Computed values

Calculations on Sc2PtZn16 (R3m) with r²SCAN yield a perceptual lightness L* of 79, a redness (a*) of 2, a b* coordinate in CIELAB colour space of -1 and a CIELAB chroma C* of 2. With r²SCAN, we obtain for Mg3Ni4Ga2 (C2/m) a perceptual lightness L* of 79, a redness (a*) of 2, a b* coordinate in CIELAB colour space of 11 and a CIELAB chroma C* of 11. Calculations on Ba2YMg2Bi4 (C2/m) with r²SCAN+rVV10 yield a perceptual lightness L* of 71, a redness (a*) of 1, a b* coordinate in CIELAB colour space of -4 and a CIELAB chroma C* of 4. With r²SCAN, we obtain for AgGaAl (P3m1) a perceptual lightness L* of 90, a redness (a*) of 2, a b* coordinate in CIELAB colour space of -2 and a CIELAB chroma C* of 3. With r²SCAN, we obtain for Ca3Au2In4 (C2/m) a perceptual lightness L* of 83, a redness (a*) of -1, a b* coordinate in CIELAB colour space of 8 and a CIELAB chroma C* of 8. Calculations on V3MoGa2C2 (P3m1) with r²SCAN yield a perceptual lightness L* of 75, a redness (a*) of 1, a b* coordinate in CIELAB colour space of -3 and a CIELAB chroma C* of 3. Calculations on NdCu4Ag (F-43m) with r²SCAN yield a perceptual lightness L* of 80, a redness (a*) of -2, a b* coordinate in CIELAB colour space of 5 and a CIELAB chroma C* of 5. Calculations on Ti4Mn5Al (P4/mmm) with r²SCAN yield a perceptual lightness L* of 73, a redness (a*) of 2, a b* coordinate in CIELAB colour space of -1 and a CIELAB chroma C* of 3. Calculations on Sc6As5Te (C2/m) with r²SCAN yield a perceptual lightness L* of 70, a redness (a*) of -1, a b* coordinate in CIELAB colour space of 0.00 and a CIELAB chroma C* of 1. Calculations on Mg5RhAu2 (Pbam) with r²SCAN yield a perceptual lightness L* of 86, a redness (a*) of 0.00, a b* coordinate in CIELAB colour space of 3 and a CIELAB chroma C* of 3. With r²SCAN, we obtain for Ag4Au3Sn2 (C2/m) a perceptual lightness L* of 89, a redness (a*) of 0.00, a b* coordinate in CIELAB colour space of 6 and a CIELAB chroma C* of 6. With r²SCAN, we obtain for CuAu2Te4 (C2/m) a perceptual lightness L* of 84, a redness (a*) of 6, a b* coordinate in CIELAB colour space of 11 and a CIELAB chroma C* of 13. Calculations on ZrTaCo (Fddd) with r²SCAN yield a perceptual lightness L* of 80, a redness (a*) of 3, a b* coordinate in CIELAB colour space of 3 and a CIELAB chroma C* of 4. With r²SCAN, we obtain for SrScHfPt2 (I-4m2) a perceptual lightness L* of 73, a redness (a*) of -6, a b* coordinate in CIELAB colour space of 8 and a CIELAB chroma C* of 10. With r²SCAN, we obtain for BaTiSeS2 (C222_1) a perceptual lightness L* of 63, a redness (a*) of 1, a b* coordinate in CIELAB colour space of 4 and a CIELAB chroma C* of 5. Calculations on HfRh5P (P4/mmm) with r²SCAN yield a perceptual lightness L* of 76, a redness (a*) of 2, a b* coordinate in CIELAB colour space of -5 and a CIELAB chroma C* of 5.